Task: estimate the rev-vdW-DF2 result for Rh(acac)3* on Rh(211) with 5.6 O* per nm² (1.78 nm² cell, acac: acetylacetonate).
Answer: d_min(C–Rh), adsorbate C to surface Rh 2.26 angstrom, maximum C–C bond distance in the adsorbate 1.51 angstrom, max. Rh-O bond length (adsorbate) 2.02 angstrom and max. C-O bond length (adsorbate) 1.28 angstrom